Simulation summary

Formula, Space group, Functional, net magnetization [μ_B/atom]
Cu₂LaP₂, I4/mmm, DFT (PBEsol), 0.00
As₅Ni₄, P-6m2, r2SCAN meta-GGA, 0.00
F₇PaPb, P2₁/m, r2SCAN meta-GGA, 0.00
KMoNaO₄, Pnma, r2SCAN meta-GGA, 0.00
GaGe₂PtTh, I4mm, r2SCAN+rVV10, 0.00
CoNSr, P4₂/mmc, r2SCAN+rVV10, 0.00
Au₁₂Cs₂Cu₅, R-3m, DFT (PBE), 0.00
B2 OsZr, -, r2SCAN meta-GGA, 0.00